With rev-vdW-DF2, we obtain for the reaction Ti(N(CH3)2)2Cl2* → Ti(N(CH3)2)2Cl* + Cl* on Al-terminated Al3Ti(110) precovered with 2.9 N(CH3)2 per nm² (surface cell area 1.4 nm²) (remark: the barrier may be too high, as the path starts above the reactants' lowest state; the program warned about an electronic state; the layer rearranges into a higher form than its reference, and a lower one may exist) a Ti-Cl distance in the transition state (breaking bond) of 3.25 Å, a magnitude of the transition state's imaginary frequency (rigid slab) of 97 cm-1, a net Bader charge on the adsorbate in the transition state of -1.86 e and a zero-point correction to the forward barrier of 0.04 eV.